Computed values

According to r2SCAN+rVV10, CsSc3S5 (C2/m) has a mean surface energy of the equilibrium shape of 0.60 J/m², a share of the equilibrium shape on its main form of face of 32 %, a flatness of the equilibrium shape of 1.14, an elongation of the equilibrium shape of 1.01, a sphericity of the equilibrium shape of 0.90 and a formation energy of a 5 nm particle of -2.047 eV per atom. At the r2SCAN+rVV10 level, KSrSc2Zn8 (P6/mmm) shows a mean surface energy of the equilibrium shape of 0.90 J/m², a share of the equilibrium shape on its main form of face of 44 %, a flatness of the equilibrium shape of 2.09, an elongation of the equilibrium shape of 1, a sphericity of the equilibrium shape of 0.86 and a formation energy of a 5 nm particle of -0.094 eV per atom. At the DFT-r2SCAN level, SnO2 (Pbcn) shows a mean surface energy of the equilibrium shape of 1.52 J/m², a share of the equilibrium shape on its main form of face of 40 %, a flatness of the equilibrium shape of 1.03, an elongation of the equilibrium shape of 1.15, a sphericity of the equilibrium shape of 0.94 and a formation energy of a 5 nm particle of -1.704 eV per atom. According to DFT-r2SCAN, Zr5SiBi3 (P6_3/mcm) has a mean surface energy of the equilibrium shape of 1.05 J/m², a share of the equilibrium shape on its main form of face of 53 %, a flatness of the equilibrium shape of 1, an elongation of the equilibrium shape of 1.11, a sphericity of the equilibrium shape of 0.93 and a formation energy of a 5 nm particle of -0.420 eV per atom.